Computed values

When Cu2O in P43212 is calculated with HSE (remark: doubtful: it includes the strain energy of another functional's geometry), the total energy with respect to the Pn-3m structure is 145.1 meV per atom.
We ran r2SCAN+rVV10 on Pb2P2Te5 in P-3m1 and found that its frequency of the lowest Γ-point optical mode (negative values denote imaginary frequencies) is -60.02 1/cm.
We ran r²SCAN on ZrMg2Ga in I4/mmm (on the lattice of ZrIn2Ga) and found that its density of states within about 0.2 eV of the Fermi energy is 0.987 states/eV per atom and its average vF is 3.358 10⁵ m/s.
We ran HSE12s on Al5C3N in P63mc (under biaxial strain of +3% in the (10-10) plane) and found that its theoretical minimum direct band gap is 2.423 eV.
We ran r2SCAN-L on Hf2PdSi2 in Immm (pressure: 1.5 GPa) and found that its mean atomic volume is 16.4 Å³/atom.
We ran r2SCAN-L on Mg5SSe4 in Immm and found that its mean atomic volume is 19.6 Å³/atom.
When Mg4CdZnO6 in P-3m1 is calculated with AM05, the average electron effective mass is 0.34 m0.
When Cd3Sc3As3Se2S in Cm is calculated with GGA-PBEsol (remark: doubtful: it relaxed to a cell whose proportions differ from the given one's by over 8%), the mean atomic volume is 27.2 Å³/atom.